Simulation summary

According to r²SCAN, NbVNiIr [Pmmm] has a L* (CIELAB colour) of 82, an a* value of 1, a CIELAB b* of 2 and a C* (CIELAB color) of 2. According to r²SCAN, Cu6Zn2Al [C2/m] has a L* (CIELAB colour) of 83, an a* value of 13, a CIELAB b* of 7 and a C* (CIELAB color) of 15. According to r²SCAN, CaCu5In [R-3m] has a L* (CIELAB colour) of 85, an a* value of 5, a CIELAB b* of 9 and a C* (CIELAB color) of 10. According to r²SCAN, NaTl [Cmcm] has a L* (CIELAB colour) of 86, an a* value of 0.00, a CIELAB b* of 5 and a C* (CIELAB color) of 5. According to r²SCAN, Fe5Pt [Cmmm] has a L* (CIELAB colour) of 80, an a* value of 1, a CIELAB b* of 5 and a C* (CIELAB color) of 5. According to r²SCAN, Sr4Pt2Cu [R-3m] has a L* (CIELAB colour) of 74, an a* value of -4, a CIELAB b* of 2 and a C* (CIELAB color) of 5. According to r²SCAN, Zn3InGa3 [P63/mmc] has a L* (CIELAB colour) of 94, an a* value of 0.00, a CIELAB b* of 0.00 and a C* (CIELAB color) of 0.00. At the r²SCAN level, SrAu2GaAl [P4/nmm] shows a L* (CIELAB colour) of 89, an a* value of 0.00, a CIELAB b* of 4 and a C* (CIELAB color) of 4. According to r²SCAN, ScCo2Ge [Fm-3m] has a L* (CIELAB colour) of 75, an a* value of -3, a CIELAB b* of 3 and a C* (CIELAB color) of 4. According to r²SCAN, YMg9Pd2 [I41/amd] has a L* (CIELAB colour) of 86, an a* value of 3, a CIELAB b* of 6 and a C* (CIELAB color) of 6. According to r²SCAN, MgHf2Mo [P4/mmm] has a L* (CIELAB colour) of 75, an a* value of 4, a CIELAB b* of 2 and a C* (CIELAB color) of 4. According to r²SCAN, LaPt4Au [F-43m] has a L* (CIELAB colour) of 76, an a* value of -2, a CIELAB b* of -6 and a C* (CIELAB color) of 6. According to r²SCAN, Pd3AgZn [C2/m] has a L* (CIELAB colour) of 81, an a* value of 0.00, a CIELAB b* of 6 and a C* (CIELAB color) of 6. According to r²SCAN, W2CrAl [Immm] has a L* (CIELAB colour) of 80, an a* value of 0.00, a CIELAB b* of 0.00 and a C* (CIELAB color) of 0.00. At the r²SCAN level, BaIn3Sn [Cmcm] shows a L* (CIELAB colour) of 83, an a* value of -2, a CIELAB b* of -2 and a C* (CIELAB color) of 3. According to r²SCAN, La3RuAl3Si2 [P-62m] has a L* (CIELAB colour) of 77, an a* value of -2, a CIELAB b* of -1 and a C* (CIELAB color) of 2. According to r²SCAN, TiNbPd4 [Pmmm] has a L* (CIELAB colour) of 76, an a* value of 1, a CIELAB b* of -2 and a C* (CIELAB color) of 2. According to r²SCAN, Zr3Cu2Si4 [C2/m] has a L* (CIELAB colour) of 77, an a* value of 0.00, a CIELAB b* of 2 and a C* (CIELAB color) of 2. According to r²SCAN+rVV10, rock salt InTe has a L* (CIELAB colour) of 73, an a* value of -10, a CIELAB b* of -14 and a C* (CIELAB color) of 17. According to r²SCAN+rVV10, SrPdBi2 [Cmcm] has a L* (CIELAB colour) of 74, an a* value of 5, a CIELAB b* of 9 and a C* (CIELAB color) of 10. According to r²SCAN, Ta3SiS6 [P63/mcm] has a L* (CIELAB colour) of 69, an a* value of -1, a CIELAB b* of -3 and a C* (CIELAB color) of 3. According to r²SCAN, Ba2AgGa4Si3 [P-4m2] has a L* (CIELAB colour) of 79, an a* value of 2, a CIELAB b* of 0.00 and a C* (CIELAB color) of 2. At the r²SCAN level, Sc4PtZn3 [P4/mmm] shows a L* (CIELAB colour) of 74, an a* value of 1, a CIELAB b* of 7 and a C* (CIELAB color) of 7. At the r²SCAN level, V2Rh9Ir [P4/mmm] shows a L* (CIELAB colour) of 90, an a* value of -1, a CIELAB b* of 0.00 and a C* (CIELAB color) of 1. At the r²SCAN level, Ni5CuGe2 [Pbam] shows a L* (CIELAB colour) of 83, an a* value of 1, a CIELAB b* of 7 and a C* (CIELAB color) of 8. According to r²SCAN, MgIrCuZn [F-43m] has a L* (CIELAB colour) of 84, an a* value of 0.00, a CIELAB b* of 9 and a C* (CIELAB color) of 9. At the r²SCAN level, W8Mn [I4/mmm] shows a L* (CIELAB colour) of 79, an a* value of 3, a CIELAB b* of 1 and a C* (CIELAB color) of 3. According to r²SCAN, Li4Ag4Al [I4/mmm] has a L* (CIELAB colour) of 91, an a* value of -2, a CIELAB b* of 10 and a C* (CIELAB color) of 10. According to r²SCAN+rVV10, BiSbAs [Cm] has a L* (CIELAB colour) of 86, an a* value of -1, a CIELAB b* of -4 and a C* (CIELAB color) of 5. At the r²SCAN level, Pd8SnAs2 [C2/m] shows a L* (CIELAB colour) of 79, an a* value of 1, a CIELAB b* of 6 and a C* (CIELAB color) of 6. At the r²SCAN level, Y2Pd4ZnAl3 [P-4m2] shows a L* (CIELAB colour) of 84, an a* value of -1, a CIELAB b* of 17 and a C* (CIELAB color) of 17. According to r²SCAN, Ti4NbNi4P4 [I4/m] has a L* (CIELAB colour) of 75, an a* value of 1, a CIELAB b* of -1 and a C* (CIELAB color) of 2.